| crystal | symmetry | case | method | remark | result |
|---|---|---|---|---|---|
| Mo3TaSe6Te2 | P-6m2, no. 187 | Bi_Mo defect (site 1 of 2), 1/12 substitution | DFT-LDA | doubtful: the cells may differ in a second way, such as a distortion that only some of them made, so their differences needn't come from the stated change | average DOS within approximately ±0.4 eV of the Fermi level 0.387 states/eV per atom |
| Sn4GeSi7 | Cm | - | MS-B86bl | - | average DOS within approximately ±0.4 eV of the Fermi level 0.063 states/eV per atom |
| Al4Cu3PtLa2 | C222, no. 21 | - | GGA-PBEsol | - | average DOS within approximately ±0.4 eV of the Fermi level 0.653 states/eV per atom |
| Pt2La3 | R-3, no. 148 | Pt_La^× defect (14-fold site), 30-atom supercell | r2SCAN meta-GGA | - | average DOS within approximately ±0.4 eV of the Fermi level 0.828 states/eV per atom |
| Sc6Mg2CO | Fm-3m, no. 225 | v_O^× defect, 40-atom supercell | GGA-PBEsol | - | average DOS within approximately ±0.4 eV of the Fermi level 0.985 states/eV per atom |
| VTi4O8 | C2/m, no. 12 | Va_O^× defect (next to 2 Ti and 1 V), 26-atom supercell | r²SCAN+rVV10 | - | average DOS within approximately ±0.4 eV of the Fermi level 0.355 states/eV per atom; spin polarization P close to the Fermi level 8.41 %; net magnetic moment of the simulation cell (spin only) 4.49 μ_B; maximum local spin moment 1.778 μ_B |
| Ca2Ag4ZnGa3 | P-4m2 | - | HISS | - | average DOS within approximately ±0.4 eV of the Fermi level 0.371 states/eV per atom |
| Pd4Cu | I4/mmm | Ni substituting for Cu, 1 in 5 | HSE06 hybrid DFT | doubtful | average DOS within approximately ±0.4 eV of the Fermi level 0.568 states/eV per atom |
| Zn2AuBaGe | I4mm, no. 107 | Cd_Au defect, 1/5 substitution | DFT-LDA | - | average DOS within approximately ±0.4 eV of the Fermi level 0.382 states/eV per atom |
| GaPt6Ge | I-42m, no. 121 | - | r2SCAN meta-GGA | - | average DOS within approximately ±0.4 eV of the Fermi level 0.464 states/eV per atom |
| TaMo2 | P4/mmm | - | GGA-PBEsol | - | average DOS within approximately ±0.4 eV of the Fermi level 0.519 states/eV per atom |
| NiTiGe | P4/nmm, no. 129 | - | GGA-PBEsol | - | average DOS within approximately ±0.4 eV of the Fermi level 0.575 states/eV per atom |
| V5Co | Cmmm | neutral C interstitial, 36-atom cell | HISS | - | average DOS within approximately ±0.4 eV of the Fermi level 0.583 states/eV per atom |
| LaCrFeP2 | I-4m2 | - | HSE06 hybrid DFT | - | average DOS within approximately ±0.4 eV of the Fermi level 0.377 states/eV per atom; spin polarization P close to the Fermi level 9.90 %; maximum local spin moment 2.552 μ_B |
| ordered PtS0.8Se0.6Te0.6 | P3m1, no. 156 | Te_Se^× defect (site 1 of 3), 45-atom supercell | r²SCAN+D3(BJ) | - | average DOS within approximately ±0.4 eV of the Fermi level 0.252 states/eV per atom |
| Ta9VMo6 | Cm | close pair | GGA-PBEsol | - | average DOS within approximately ±0.4 eV of the Fermi level 0.897 states/eV per atom; pair interaction energy (negative = attractive) -0.063 eV |